Calculated properties

PBEsol predicts that AlGaLi₂Te₄ [I-4] has a harmonic average of the effective mass of holes over crystal directions of 0.378 m₀, a Hill shear modulus of 12.33 GPa, a VRH-averaged elastic modulus E of 32.50 GPa, a highest Γ-point phonon frequency of the simulation cell of 323.7 cm⁻¹, an alloy formation enthalpy from the I-42d parent compounds LiGaTe₂ and LiAlTe₂ of 0.737 meV/atom and a Poisson's ratio (Voigt–Reuss–Hill average) of 0.318.

r2SCAN+rVV10 gives a 2D sheet of 2H-tin(IV) sulfide [P-3m1] (3 monolayers) a harmonic average of the effective mass of holes over crystal directions of 0.681 m₀.

LAK gives AlCl₆Sc [R3] a harmonic average of the effective mass of holes over crystal directions of 2.031 m₀.

vdW-DF-C09 gives Ga₄GeSiTe₂ [I-4] a harmonic average of the effective mass of holes over crystal directions of 0.077 m₀ and an alloy formation enthalpy from the I-42d parent compounds Ga₂GeTe and Ga₂SiTe of 0.469 meV/atom.